First-principles data

| compound | case | theory | shortest bond from adsorbate S to surface Ir [Å] |
|---|---|---|---|
| BuSH adsorbed on Ir(111), with a quarter layer of O in fcc hollows (2×2) | molecularly adsorbed at 0.98 per nm² | rev-vdW-DF2 | 2.36 |